At the DFT-HSE06 level, C13H10F2N2O3 (P-1) shows a computed least direct gap of 4.35 eV and a computed band gap with spin-orbit coupling of 4.32 eV.
According to DFT-r2SCAN, Zr2Ti (Cmcm) has a shear modulus of 43.6 GPa, a Young's modulus of 114 GPa, a Poisson ratio of 0.31, a density of 5.96 g/cm³, a hydrostatic bulk modulus of 99.3 GPa and a universal anisotropy index of 0.11.
At the r²SCAN+rVV10 level, C11H15CuN3O5 (P-1) shows an electrons per atom (filled shells, C 2p) of 2.6, a band centre from the valence band top (filled shells, C 2p) of -5.40 eV, an electrons per atom (filled shells, O 2p) of 4.8 and a band centre from the valence band top (filled shells, O 2p) of -4.23 eV.
At the r²SCAN shifted to the HSE06 gap + SOC level, B2BiFO4 (P32) shows a refractive index at long wavelengths of 1.92, an electronic permittivity of 3.67, a refractive index at 589 nm of 1.95, a birefringence at long wavelengths of 0.035, a birefringence at 589 nm of 0.038 and a Abbe number of 33.
At the r²SCAN+rVV10 level, C8H12Br2O4 (P21/c) shows a distance to the next valence band of 0.00 eV.
According to DFT-r2SCAN, AgAuBa2 (Amm2) has a resistivity times mean free path along worst axis of 28.1 ×10⁻¹⁶ Ω m².
According to r²SCAN shifted to the HSE06 gap, TlY3O6 (R-3) has a refractive index at long wavelengths of 1.98, an electronic permittivity of 3.93, a refractive index at 589 nm of 2.03, a birefringence at long wavelengths of 0.012, a birefringence at 589 nm of 0.017 and a Abbe number of 28.
According to DFT-r2SCAN, the 121Sb Mössbauer parameters of CoSb4SnTi10 (I422) has an isomer shift against InSb (Sb) of 2.25 mm/s, a quadrupole coupling (Sb) of -5.68 mm/s, a field gradient Vzz (Sb) of 12.9 ×10²¹ V/m² and a field gradient's asymmetry (Sb) of 0.70.